Formula	Symmetry	Case	Theory	Ionization potential [eV]
CaAg2O4	I41/a	(211) surface	r²SCAN	5.37